Calculated properties

Rb₂PdTe₂ (space group No. 71) was studied in r2SCAN+rVV10, where its isochoric specific heat at 298 K equals 0.229 J/(g K).
Y2(CO3)3 (space group I213) was studied in r2SCAN, where its highest polar longitudinal frequency equals 1592 cm-1.
blue gold (AuIn₂) was studied in PBEsol + spin-orbit coupling, where its superconducting temperature at other mu star (0.10) equals 0.29 K and its superconducting temperature at other mu star (0.16) equals 0.00 K.
LaZn₂ (space group No. 74) was studied in r2SCAN (remark: without LO-TO splitting), where its highest zone-center phonon equals 169 cm-1.
Holes in Ag2HfTeO6 (space group R3) was studied in HSE06 + spin-orbit coupling, where its Seebeck coefficient at 900 K (doping 1e+18 per cm³) equals 857 μV/K, its Seebeck coefficient at 900 K (doping 1e+19 per cm³) equals 658 μV/K, its Seebeck coefficient at 900 K (doping 1e+20 per cm³) equals 460 μV/K and its Seebeck coefficient at 900 K (doping 1e+21 per cm³) equals 261 μV/K.
Within r2SCAN, Cs₃KTc₂O₈ (space group No. 12) (remark: has imaginary modes; without LO-TO splitting) is found to have a highest zone-center phonon of 886 cm-1.
Within r2SCAN+rVV10, beta-ReCl4 (space group P2/c) (at 300 K) is found to have a frequency below which heat is carried in 100 nm grains (50%) of 34 cm-1 and a frequency below which heat is carried in 100 nm grains (90%) of 92 cm-1.
Ag₂MnSnS₄ (space group No. 31) was studied in r2SCAN, where its rms displacement along one axis at 298 K (Ag) equals 0.184 Å, its rms displacement along one axis at 298 K (Mn) equals 0.134 Å, its rms displacement along one axis at 298 K (Sn) equals 0.115 Å and its rms displacement along one axis at 298 K (S) equals 0.131 Å.
Within r2SCAN+U and HSE06, MgFeF₄ (space group No. 65) is found to have an electronic permittivity of 2.13, an ionic permittivity of 3.90, a refractive index of 1.46, a birefringence of 0.029, a reflectance below the gap of 0.035 and an electronic polarisability of 4.54 Å³ per formula unit.
Gd₂HfO₅ (space group No. 15) was studied in r2SCAN, where its mean phonon frequency (Gd) equals 139 cm-1, its mean phonon frequency (Hf) equals 157 cm-1 and its mean phonon frequency (O) equals 401 cm-1.
Within r2SCAN, ZrTi₂N (space group No. 65) is found to have a plasma energy of 3.5 eV, a root mean square Fermi speed of 0.44 ×10⁶ m/s, a states of both spins at Fermi level of 0.37 per eV per atom, an electron phonon coupling lambda of 0.23, a transport electron phonon coupling of 0.28 and a phonon energy below which half of the transport coupling lies of 26 meV.
Cs₃MnBr₅ (space group No. 140) was studied in r2SCAN+U+rVV10, where its isochoric specific heat at 298 K equals 0.258 J/(g K).
LaCuHf₂N₄ (space group No. 63) (at 600 K) was studied in r2SCAN, where its lattice thermal conductivity equals 2.7 W/(m K), its isotopically pure lattice thermal conductivity equals 2.7 W/(m K), its lattice thermal conductivity in 100 nm grains equals 2.2 W/(m K), its lattice thermal diffusivity equals 0.87 mm²/s, its isochoric heat capacity equals 3.07 MJ/(m³ K) and its heat capacity weighted anharmonic linewidth percent of frequency equals 5.9.
K₂NdP₅O₁₅ (space group No. 9) was studied in r2SCAN, where its refractive indices for light polarised (along b) equals 1.571, its refractive indices for light polarised (at θ = 76° from z and φ = 180° from x) equals 1.578 and its refractive indices for light polarised (at θ = 14° from z and φ = 0° from x) equals 1.590.
Within r2SCAN + spin-orbit coupling, electrons in Zn(IO3)2 (space group P21) is found to have a Seebeck coefficient at 300 K (doping 1e+18 per cm³) of -670 μV/K, a Seebeck coefficient at 300 K (doping 1e+19 per cm³) of -471 μV/K, a Seebeck coefficient at 300 K (doping 1e+20 per cm³) of -275 μV/K and a Seebeck coefficient at 300 K (doping 1e+21 per cm³) of -91 μV/K.
Within HSE06 + spin-orbit coupling, p-type carriers in ZnO (space group No. 160) is found to have a Seebeck coefficient at 900 K (doping 1e+18 per cm³) of 797 μV/K, a Seebeck coefficient at 900 K (doping 1e+19 per cm³) of 599 μV/K, a Seebeck coefficient at 900 K (doping 1e+20 per cm³) of 402 μV/K and a Seebeck coefficient at 900 K (doping 1e+21 per cm³) of 211 μV/K.